First-principles data

[DFT-PBEsol] ScCd4 [I4/m], -3% uniaxial strain along [001], other dimensions held: density of states at the Fermi level = 0.537 states/eV per atom, σ (uniaxial, tension positive) = -3.622 GPa
[DFT-PBE] ordered W0.5Mo0.5N [C2/c] (remark: doubtful: the cells may differ in a second way, such as a distortion that only some of them made, so their differences needn't come from the stated change): volumetric mass density = 12.61 g/cm³, average nearest-neighbor distance ⟨dNN⟩ = 2.179 Å, cell parameter a = 5.710 Å, cell parameter along the b axis = 9.894 Å, cell parameter along the c axis = 5.739 Å, ∠(a, c) of the conventional cell = 90.02 deg
[DFT-PBE] InAlO3 [R3] (remark: doubtful: the result may have an error that comes from the set-up or the analysis): avg. 1NN shell distance (In site) = 2.159 Å
[DFT-r2SCAN] GaAl2As3 [P3m1]: cell parameter a = 4.013 Å, cell parameter along the c axis = 9.825 Å, volumetric mass density = 4.222 g/cm³, average nearest-neighbor distance ⟨dNN⟩ = 2.456 Å, min. As–1NN distance = 2.455 Å, maximum first-shell bond length around arsenic = 2.462 Å
[DFT-PBEsol] corundum-type Mg4Ta2O9, (11-20) in-plane biaxial strain of +2.4%, no out-of-plane cell relaxation: electron band mass = 1.20 m_0
[DFT-PBEsol] ordered CaZr0.5Ti0.5O3 [P4/mmm]: V/N = 12.6 Å3/atom
[SevenNet-l3i5 (machine-learned potential)] EuSnN2 [P3m1]: E_f = -0.32 eV/atom
[DFT-PBE] B2 FeCo: DOS within ~0.2 eV of EF = 0.720 states/eV per atom, avg. Fermi velocity vF = 3.847 10⁵ m/s, near-EF spin polarization = -57.49 %, Voigt–Reuss–Hill shear modulus = 91.13 GPa, aggregate Young's modulus Y (VRH) = 235.9 GPa, elastic modulus C11 = 262.8 GPa